r2SCAN run on Zn4Pt3Ni [P2/m] finished: V/N = 14 A^3/atom
the study of doping limits (r2SCAN+rVV10, against HSE06's band edges) run on CdMg4S5 [P63/mmc] finished: VBM-referenced Fermi energy at the hole-doping limit = -0.08 eV, n-type dopability limit below the conduction-band minimum (CBM) = 1.26 eV